{"formula": "Na2CdCl2Br2", "sg": "I4/mmm, no. 139", "xc": "PBE0", "remark": "without LO-TO splitting", "top optical phonon [cm-1]": 253}